DFT results

Q: What does transition-state theory on ωB97M-V//r2SCAN+rVV10 (no better than guessing on published processes) give for the initial uptake of (cyclopentadienyl)trimethoxohafnium with no inhibitor on NH₂/NH-terminated a-Si₃N₄ (4.3 and 4.3 nm⁻², respectively) versus OH-terminated a-SiO₂ (4.1 nm⁻²) (precursor at 10 Pa) (remark: r2SCAN+rVV10 missed its lab check on sticking probabilities; first steps on ideal surfaces, not a film's selectivity; one patch of a glass that a learned potential made; the slab has a lower form; this approach missed its lab check on selectivity)?
A: The log10 of the ratio of the uptake rate on Si₃N₄ to that on SiO₂ at 150 °C is -2.5, the log10 of the ratio of the uptake rate on Si₃N₄ to that on SiO₂ at 250 °C is -3.6 and the log10 of the ratio of the uptake rate on Si₃N₄ to that on SiO₂ at 350 °C is -3.6.